Calculated properties

| crystal | symmetry | functional | remark | me* [m_0] |
|---|---|---|---|---|
| sodium calcium aluminum hydride (NaCaAlH₆) | F4̄3m, no. 216 | EV93 | - | 0.61 |
| SrInGeH | P3m1, no. 156 | PBEsol | - | 0.24 |
| Y₄SeS₅ | Cm, no. 8 | r2SCAN+D3(BJ) | - | 0.45 |
| RbHI₂ | I4/mcm, no. 140 | LDA | - | 0.29 |
| Mg₂Zn₂SnPbO₈ | C2/m, no. 12 | r2SCAN+rVV10 | - | 0.26 |
| sodium lanthanum titanate | C2/m, no. 12 | r2SCAN | - | 1.92 |
| TlGaCl₂F₄ | C2/m, no. 12 | BLYP | - | 0.72 |
| Sc2Se2Te | Immm | LDA | doubtful: the gap is so narrow that the bands may be inverted | 0.38 |
| Ba₂SeH₂ | I4/mmm, no. 139 | HSE06 | - | 0.46 |
| Mg2CdHgZnSe5 | Cm | LDA | - | 0.09 |
| YGaAl2N4 | Cm | TASK | - | 0.28 |
| SrAlGaS₂Se₂ | Ama2, no. 40 | MVS | - | 0.56 |
| Mg₂ZnS₂Se | Cmc2₁, no. 36 | r2SCAN | - | 0.23 |
| CuAgV2O6 | R3 | PBEsol+U | doubtful | 2.70 |
| magnesium zinc fluoride (MgZn₃F₈) | Immm, no. 71 | r2SCAN | - | 0.48 |
| Ca₂CuO₂I | R3̄m, no. 166 | LDA+U | - | 1.01 |
| Ba₂NI | R3̄m, no. 166 | SG4 | - | 0.52 |
| SrCa2PbTe3Se | Pm | GLLB-SC | doubtful | 0.32 |
| OsSi₄As₄ | P1, no. 1 | r2SCAN | doubtful | 0.39 |
| Al2PBi | Pmc21 | MGGAC | doubtful | 0.27 |
| magnesium zinc sulfide (MgZn₇S₈) | P3m1, no. 156 | r2SCAN+D4 | - | 0.21 |
| magnesium mercury zinc selenide (MgHg₂Zn₅Se₈) | P3m1, no. 156 | r2SCAN | - | 0.09 |
| Pb₃Zn₂Se₂Te₃ | R3m, no. 160 | PBEsol | doubtful: the gap is so narrow that the bands may be inverted | 0.40 |
| Cs₃Li₃Bi₂ intermetallic | R3̄m, no. 166 | SCAN+rVV10 | - | 0.18 |